First-principles data

compound; space group; method; remark; energy of mixing from ZnInGaSe3Te and ZnInGaS3Te in the P1 structure [meV/atom]
ZnInGaSe2STe; P1; hybrid DFT (HSE06); doubtful: it includes the strain energy of another functional's geometry; 1.929